- N2H4 adsorbed on Ru(0001) precovered with 0.6 cymene per nm², 1.59 nm² cell, cymene: p-cymene: rev-vdW-DF2 nearest-neighbour N_ads–Ru_surf distance 2.20 Å, d_N–H of the adsorbed species 1.03 Å, internal N-N bond length of the adsorbate 1.47 Å